r²SCAN+U predicts that monoclinic NaUIBr4 (C2/m) has an electron DOS mass m_de of 16 mₑ, a N_c at 300 K of 1.7e+21 cm^-3, an energy difference from the first conduction band to the next with the same spin of 0.00 eV, a hole mass of 37 mₑ, a hole density-of-states effective mass of 12 mₑ and a N_v at 300 K of 1e+21 cm^-3.